DFT results

| crystal | symmetry | functional | result |
|---|---|---|---|
| Ba3Pd3Zn | C2/m | r2SCAN | shear modulus 15.1 GPa; Young's modulus 39.5 GPa; Poisson ratio 0.31; density 6.69 g/cm³; hydrostatic bulk modulus 34.3 GPa; universal anisotropy index 0.39 |
| Ni4Sn2Y3 | C2/m | r2SCAN | reflectance (450 nm) 45 %; reflectance (550 nm) 52 %; reflectance (633 nm) 55 %; reflectance (650 nm) 55 % |